crystal	space group	case	theory	mean atomic volume [Å3/atom]
tetragonal Ta-Ti-W-Co compound Ta2TiWCo8	P-4m2	at 4 GPa	MACE-MPA-0 (machine-learned potential)	12.3
tetragonal iridium mercury silicide Ir4Hg3Si	I4/mmm	-	optB88-vdW	16.7